According to DFT-PBEsol, SrCuTeO6 (space group P-31c) (+2.4% biaxial strain in the (0001) plane) has a volume per atom of 14 Å3/atom.
At the PET-OMAD-S (machine-learned potential) level, Ag2TiSSe2 (space group Cmc21) shows a volume per atom of 23 Å3/atom.
At the DFT-r2SCAN level, BaMgAsO4F (space group C2/c) shows a volume per atom of 14 Å3/atom.
At the r2SCAN+D3(BJ) level, barium copper sulfur fluoride (BaCuSF) (space group P4/nmm) shows a volume per atom of 19 Å3/atom.